How well do first-principles methods describe K6HgSe4 (P63mc)?

Density
- calculated, r2SCAN+rVV10: 3.45 g/cm³
- experiment: 3.4 g/cm³ (hexagonal, directly measured density)
- experiment: 3.404 g/cm³ (hexagonal, X-ray density)